First-principles data

tetragonal Sn2Zr2SrBa3O12 (space group I4mm) by r²SCAN (remark: doubtful: the cell and its end members may not have kept one structure) => mixing enthalpy with respect to P4/mmm Ba2ZrSnO6 and P4/mmm Sr2ZrSnO6 0.852 meV atom⁻¹